r2SCAN gives Mg3InN3 (space group P-31m) a net spin moment of 0.00 μB per atom.
r2SCAN predicts that Li5Cd4Al2VS12 (space group Pm) has a net spin moment of 0.00 μB per atom.
r2SCAN gives Gd2InGe2 (space group P4/mbm) a net spin moment of 0.00 μB per atom.
r²SCAN+U gives LiFe(SO4)F (space group C2/c) a net spin moment of 0.00 μB per atom.